1. GaInLi (Pmma), wavelength: 250, thickness: 10: DFT (PBEsol) least plasma energy over polarisations 3.54 eV, ratio of the second-greatest to the greatest of the three principal plasma energies 0.65, reflectance at 250 nm 80 %, plasmonic quality −ε1/ε2 at 250 nm 2.89, lightness L* 90, redness a* -2
2. AuCsRb3Sb (Cmcm): r2SCAN meta-GGA calculated band gap 0.6 eV
3. Br5ClCs2 (P21/m): r2SCAN+rVV10 volume 37 Å³ per atom
4. La2LiPb (Fm-3m): DFT (PBEsol) logarithmic mean energy of the phonons that couple 6.3 meV, London penetration depth without defects 94 nm, coherence length without defects 1643 nm, product of λ and the phonons' mean square energy 57 meV², thermodynamic critical field at 0 K 2 mT
5. CaH6TcTh (F-43m): r2SCAN meta-GGA (remark: the magnetic order is undecided) largest atomic moment 0.08 μB, magnetisation 0.05 T, size of the spin polarisation at Fermi level 8 %, lead of parallel spins over the best other order 1 meV per magnetic atom
6. IrP2Pd6Pt9 (C2/m): r2SCAN meta-GGA mean ε2 of the transitions between bands from 800 to 2500 nm 78.3, mean absorption of a small sphere in water from 700 to 1350 nm 2.9 μm² per μm³, mean absorption of a small sphere in water from 400 to 700 nm 14.1 μm² per μm³
7. GaTi3 (I4/mmm): r2SCAN meta-GGA formation energy -0.3 eV per atom
8. SSb2Se2 (R-3m): r2SCAN+rVV10 calculated excess of a free layer's least direct gap over its band gap 0.20 eV, depth of a free layer's highest filled level below the vacuum's 5.58 eV, step in the vacuum level across a free layer 0.00 eV, calculated excess of a free layer's band gap over the crystal's 0.67 eV, net moment of a free layer 0 μB per nm²